Calculated properties

When tetragonal MgOY2Zr (P4/mmm) is calculated with r2SCAN meta-GGA, the colour CIELAB (L*) is 77, the colour CIELAB (a*) is -4, the colour CIELAB (b*) is -2 and the colour CIELAB (C*) is 5.

We ran r2SCAN meta-GGA on monoclinic BNiRh (C2/m) and found that its colour CIELAB (L*) is 78, its colour CIELAB (a*) is 1, its colour CIELAB (b*) is 6 and its colour CIELAB (C*) is 6.

We ran r2SCAN+rVV10 on orthorhombic Bi5In (Cmmm) and found that its colour CIELAB (L*) is 90, its colour CIELAB (a*) is 1, its colour CIELAB (b*) is 2 and its colour CIELAB (C*) is 2.

We ran r2SCAN meta-GGA on orthorhombic Ag5Ba6Sn (Immm) and found that its colour CIELAB (L*) is 66, its colour CIELAB (a*) is 1, its colour CIELAB (b*) is -12 and its colour CIELAB (C*) is 12.

We ran r2SCAN meta-GGA on cubic Fe6GaN2Ni (Fm-3m) and found that its colour CIELAB (L*) is 73, its colour CIELAB (a*) is 0.00, its colour CIELAB (b*) is -1 and its colour CIELAB (C*) is 1.

When Sc2InSn3 (I41/amd) is calculated with r2SCAN meta-GGA, the colour CIELAB (L*) is 81, the colour CIELAB (a*) is 0.00, the colour CIELAB (b*) is 1 and the colour CIELAB (C*) is 1.

When tetragonal CoNiPd2 (P4/mmm) is calculated with r2SCAN meta-GGA, the colour CIELAB (L*) is 85, the colour CIELAB (a*) is 0.00, the colour CIELAB (b*) is 4 and the colour CIELAB (C*) is 4.

When tetragonal N5Y4Zr (I4/m) is calculated with r2SCAN meta-GGA, the colour CIELAB (L*) is 46, the colour CIELAB (a*) is -7, the colour CIELAB (b*) is -19 and the colour CIELAB (C*) is 20.

When tetragonal Ag9Mg2Zn (P4/mmm) is calculated with r2SCAN meta-GGA, the colour CIELAB (L*) is 94, the colour CIELAB (a*) is -2, the colour CIELAB (b*) is 27 and the colour CIELAB (C*) is 27.

We ran r2SCAN+rVV10 on CuIn2AsSe2 (I-4m2) and found that its colour CIELAB (L*) is 62, its colour CIELAB (a*) is -2, its colour CIELAB (b*) is 1 and its colour CIELAB (C*) is 2.

We ran r2SCAN+rVV10 on cubic Pd4Sb12Sn (Im-3) and found that its colour CIELAB (L*) is 82, its colour CIELAB (a*) is -1, its colour CIELAB (b*) is -1 and its colour CIELAB (C*) is 1.

When Nb3V8Pt (R3m) is calculated with r2SCAN meta-GGA, the colour CIELAB (L*) is 83, the colour CIELAB (a*) is -1, the colour CIELAB (b*) is 4 and the colour CIELAB (C*) is 5.